## Sc-substituted polar orthorhombic HfO2 with Sc on 6.25% of cation sites and 1.56% of the O sites vacant to compensate it, (001) layer under equibiaxial strain of +3%, one Hf30Sc2O63 special quasi-random cell, domain-wall-free switching through Pbcm with oxygen displaced across the cation layers
r2SCAN+rVV10 results
average volume per cation in the transition-state structure: 33.38 Å^3
theoretical band-gap energy (at the transition state): 3.43 eV

## lanthanum-doped, cation-deficient Zn0.67Mg0.33O, hexagonal BN-like polymorph with planarity enforced, 8.33% dopant and 4.17% compensating vacancies on cation sites, stress-free, Zn26Mg16La4O48 SQS supercell, one configuration
r2SCAN+rVV10 results
unit-cell volume per cation site: 23.40 Å^3
unit-cell c/a ratio: 1.248

## Be-doped wurtzite ZnO with Be on 8.33% of cation sites, (0001) film, -2% biaxial strain, one Zn44Be4O48 SQS, lowest-barrier unconstrained switching path found, 48 f.u.
r2SCAN+rVV10 results
average volume per cation in the transition-state structure: 22.46 Å^3
axial ratio c/a of the saddle-point configuration: 1.717
theoretical band-gap energy (at the transition state): 1.40 eV

## Pca2₁ HfO2 with Y on 6.25% and V on 6.25% of the cation sites, fully relaxed, one Hf28Y2V2O64 SQS, uniform shift-across (SA) switching path through Pbcm, O passing through the cation planes
r2SCAN+rVV10 results
average volume per cation in the transition-state structure: 32.36 Å^3
theoretical band-gap energy (at the transition state): 2.04 eV